First-principles data

Formula	System	Theory	Remark	Shortest F-Si distance from the solute [Å]	Shortest F-N distance from the solute [Å]	Bader charge of the F solute [e]	Voronoi volume of the F solute [Å³]
interstitial F at the coincidence interface of tetragonal WSi2(110) with N-terminated TiN(111)	most stable site, one solute atom per 0.71 nm², matched at 4:9 surface cells, rotated by 0.2°, TiN strained by 1.2% and 0.4%	DFT (r2SCAN)	an idealized interface, with no sites tried inside the TiN	1.78	2.39	-0.97	12.5